compound & symmetry & system & theory & remark & result \\
\hline
Ru(C$_{6}$H$_{6}$)(chd)/purge/CH$_{3}$CH$_{2}$OH/purge cycle for thermal Ru ALD on Ru(0001) & - & doses: 10 Pa for 2 s then 100 Pa for 10 s, with 5 s purges, chd: 1,3-cyclohexadiene & a mean-field microkinetic model on optB88-vdW//rev-vdW-DF2 (worse than guessing on published processes) & this model missed its lab check; the model has no sink for the precursor's carbon, so any that stays limits growth; no growth of Ru, with solid C favoured; that may be false, as this functional puts deposition too far uphill & net Ru growth per cycle (200 °C) 0.00 atoms/nm²; net Ru growth per cycle (300 °C) 0.00 atoms/nm²; net Ru growth per cycle (400 °C) 0.00 atoms/nm² \\
Ta6/MoS$_{2}$ monolayer, freestanding, with 1 in 16 top S atoms vacant & - & lowest form found, unreacted with the surface & r²SCAN+rVV10 & this method missed its lab check; rests on an intact structure that is metastable against reacting with the surface & energy per atom relative to the bulk metal 2.16 eV; binding energy per atom against free atoms (positive if bound) 6.15 eV \\
a-Si$_{3}$N$_{4}$ surface bearing 4.3 NH$_{2}$ groups and 4.3 NH groups per nm² & - & reaction N-H* + MoO2Cl2 → N-MoO2Cl* + HCl at a full inhibitor layer of butyltrihydroxysilane (bound by Si(nBu)(OH)3 + NH2* → SiC4H11O3* + NH3; 3.4 per nm²), 1.16 nm² cell, gas at 10 Pa & transition-state theory on rev-vdW-DF2//r²SCAN+rVV10 & not checked against measurements; an unconfirmed saddle; its edge-sharing tetrahedra may be unusually reactive; one patch of a glass that a learned potential made; the slab has a lower form; with estimated vibrations & log10 of the rate constant of the reaction from the adsorbed state in s⁻¹ (400 °C) -3.4 \\
Zn-Hf co-doped wurtzite GaN with 25% Zn and 25% Hf on the cation sites & - & stress-free, one quasi-random Ga24Zn12Hf12N48 cell, single domain & r²SCAN+rVV10 & - & clamped-ion piezoelectric constant e33 -0.89 C/m²; internal-strain part of the piezoelectric constant e33 3.40 C/m²; clamped-ion elastic constant C33 384 GPa \\
MoO2Cl2 adsorbed on Mo(110) precovered with 10.7 NH per nm² & - & 1.12 nm² cell & RPBE//rev-vdW-DF2 & the same calculation in rev-vdW-DF2 missed its lab check on clean surfaces; the layer rearranges into a higher form than its reference, and a lower one may exist & adsorption energy (negative if bound) -0.44 eV \\
gaseous ICl2 & - & name: iodine dichloride & ωB97X-D3(BJ) & - & zero-point energy 0.045 eV \\
amorphous 4:2:3 indium-gallium-zinc oxide & - & In atom (neighbours O at 2.04, 2.05, 2.07 and 2.08 Å; nearest metal Ga at 3.27 Å; 4.55 Å from the defect) at an O vacancy (charge +1; the missing O was bonded to 1 In, 1 Ga and 2 Zn; nearest metals Ga at 1.7 Å, Zn at 2.1 Å, Zn at 2.2 Å, In at 2.4 Å and Zn at 3.5 Å) & r²SCAN & a learned potential made the glass; this form is never the stable one in HSE06 & net s spin on the atom (in its PAW sphere) 0.003 electrons; net p spin on the atom (in its PAW sphere) 0.002 electrons; net d spin on the atom (in its PAW sphere) 0.000 electrons \\
a rearranged form of amorphous HfO2 with F, after replacing 3.3 O per nm² by 2 F each & - & 1.20 nm² cell & r²SCAN+rVV10 & a rebuilt layer, which a real surface needn't reach; one patch of a glass that a learned potential made; the slab may be too thin & shift of the vacuum level from the unmodified surface (against the potential deep in the slab) 0.51 eV \\
amorphous InGaZnO$_{4}$ with 6.9 OH groups/nm² & - & surface O atom (bonded to H and Ga, and to Hf of the adsorbate; 0.8 Å above the adsorbate-free surface's top heavy atom) beside the adsorbed product of the step O-H* + HfCl4 → O-HfCl3* + HCl, coverage 0.86 per nm² & PBEsol ΔSCF on r²SCAN+rVV10 geometries & its lab check passed, but had no case like this; one small patch, and a learned potential made the glass; the surface is metastable, as it has a lower form; the product may have lower forms & core-level O 1s binding energy (from the vacuum level of the adsorbate-free surface, calibrated to one measured line) 537.74 eV; core-level O 1s binding-energy shift (relative to the substrate's own line) 3.09 eV \\
heavily arsenic-doped 3C-SiC (F-43m, doping concentration 1.5×10²¹ cm⁻³, 3.12% Si-site substitution) & - & periodic array of neutral dopants, at the undoped r2SCAN lattice, no spin-orbit coupling & TASK on r²SCAN geometries & the same calculation in HSE06 missed its lab check & optical effective mass (undoped host with as many electrons in rigid bands) 0.348 m_e; unscreened plasma energy (undoped host with as many electrons in rigid bands) 2.45 eV \\
orthorhombic CaZn$_{2}$ & Imma & r2SCAN structure, axes a < b < c & GGA-PBEsol & - & product ρλ of resistivity and mean free path (constant mean free path, along a) 13.5 ×10⁻¹⁶ Ω m²; product ρλ of resistivity and mean free path (constant mean free path, along b) 15.9 ×10⁻¹⁶ Ω m²; product ρλ of resistivity and mean free path (constant mean free path, along c) 14.7 ×10⁻¹⁶ Ω m²; product ρλ of resistivity and mean free path (constant mean free path, from the conductivity's mean over directions) 14.6 ×10⁻¹⁶ Ω m² \\
bare (001) face of TiSi$_{2}$ in the C54 structure (Strukturbericht notation) & - & reaction Hf(NEtMe)4 → Hf(NEtMe)3* + NEtMe* (with further changes of bonds; Hf(NEtMe)4 = tetrakis(ethylmethylamido)hafnium), 1.57 nm² cell, gas at 10 Pa & transition-state theory on r²SCAN+rVV10 & this method missed its lab check on sticking probabilities; includes a rearrangement of the surface; other bonds change too; the product can fall back, so it assumes a further step that takes 1 s; the saddle may be that of another motion; the slab has a lower form & log10 of the net rate per site in s⁻¹, ignoring competing reactions (150 °C) -1.5; log10 of the net rate per site in s⁻¹, ignoring competing reactions (250 °C) -1.1; log10 of the net rate per site in s⁻¹, ignoring competing reactions (350 °C) -0.7; log10 of the net rate per site in s⁻¹, ignoring competing reactions (450 °C) -0.5 \\
TaAs & I41md & free-standing 1.12 nm thick (112) film, 10 atomic layers, unlike faces with the top one Ta-terminated, 300 K, current along [11-1] & r²SCAN & not checked against measurements; magnetic here, unlike the bulk, perhaps spuriously; functionals differ widely on its moments; very sensitive to the Fermi level & ballistic conductance per width 0.990 G₀/nm; ballistic conductance per cross-sectional area 0.0682 ×10¹⁵ S/m²; ratio to the bulk's ballistic conductance per area 2.78; ratio to the bulk's conductivity (at the same constant relaxation time) 1.15; share of the ballistic conductance in the majority spin channel 41 % \\
4H-silicon carbide & - & Cl at the C position next to a C-site vacancy, 4H polytype, charge +2, spin 1/2, on the quasi-cubic site of C and the quasi-cubic site of C, about C1 symmetry, nucleus: Si with 3 C at 1.87 to 1.90 Å and 1 Si at 2.65 Å, with the most spin & HSE & the isotropic part lacks core polarization & principal ²⁹Si hyperfine value (smallest in size) -213 MHz; principal ²⁹Si hyperfine value (middle in size) -215 MHz; principal ²⁹Si hyperfine value (largest in size) -312 MHz \\
(111) face of TiN with a full O adlayer, one-third H-capped, occupying the positions of the missing next N layer & - & N atom (in C6H19N2Si, which has no bond to the surface; bonded to 2 C and Si) of reacted SiMe2(NMe2)2 (turned into C6H19N2Si (with H from the slab, with no bond to the surface)), coverage 1.08 per nm² & r²SCAN ΔSCF on r²SCAN+rVV10 geometries & its lab check passed, but had no case like this; an idealized termination; other products may be lower; the hole is probably overscreened in this small cell; a charge-transfer final state, so the main line may lie higher & core-level N 1s binding energy (from the Fermi level, calibrated to one measured line) 400.79 eV; core-level N 1s binding-energy shift (relative to the substrate's own line) 3.57 eV; final-state (screening) part of the N 1s shift (relative to the substrate's own line) 2.48 eV \\
the aqueous cleavage of the Si-Si bond of Si(SiH3)2(OH)-SiH3 (a cluster model of silicon) by HF & - & no further explicit waters, etchant at 1 mol/L, direct path with no adduct & r²SCAN-D4/SMD//B3LYP-D4 & this method missed its lab check & Gibbs energy barrier at 25 °C (largest rise from the reactants or any minimum reached first) 146.3 kJ/mol; log10 of the Eyring rate per bond in s⁻¹ (25 °C, 1 mol/L of etchant) -12.8 \\